With MS1, we obtain for the (010) face of Mg2O3Zn [Ama2, no. 40] (7.9 Å thin film) an ionization energy of 5.77 eV. With r2SCAN meta-GGA, we obtain for the (010) surface of NaAuSe2 [P21/c] (4.2 Å film) an ionization energy of 4.93 eV.